A Sn atom (in C6H18N3Sn; bonded to 3 N, and to O of the surface) of the adsorbed product of the step O-H* + Sn(NMe2)4 → O-Sn(NMe2)3* + HNMe2 on hydroxylated cubic bixbyite In₂O₃(111) (3.4 bridging OH/nm²) (surface coverage 0.56 nm⁻²) was studied in PBEsol ΔSCF on r²SCAN+rVV10 geometries (remark: not checked against measurements; the product may have lower forms), where its core-level Sn 3d5/2 binding-energy shift (relative to Sn bonded to 4 N in gaseous Sn(NMe2)4) equals -0.47 eV.
A surface Sn atom (bonded to 5 O, and to O of the adsorbate; 1.9 Å below the adsorbate-free surface's top heavy atom) beside the adsorbed product of the step OH* + H2O2 → OOH* + H2O on rutile SnO₂(110) hydroxylated to 4.7 terminal OH and 4.7 bridging OH per nm² (surface coverage 0.78 nm⁻²) was studied in PBEsol ΔSCF on r²SCAN+rVV10 geometries (remark: its lab check passed, but had no case like this; the product may have lower forms), where its core-level Sn 3d5/2 binding-energy shift (relative to the substrate's own line) equals -0.02 eV.
A Sn atom (bonded to 2 N, and to 2 Si of the surface) of intact adsorbed Sn(NMe2)4 on clean C54-TiSi₂(001) slab (surface coverage 0.64 nm⁻²) was studied in PBEsol ΔSCF on r²SCAN+rVV10 geometries (remark: not checked against measurements; the thin slab distorts; the surface is metastable, as it has a lower form; partly dissociated, with a bond stretched by over 18%; at best metastable, as a reacted form is lower), where its core-level Sn 3d5/2 binding-energy shift (relative to Sn bonded to 4 N in gaseous Sn(NMe2)4, after adding the adsorbate-free surface's work function) equals -1.84 eV.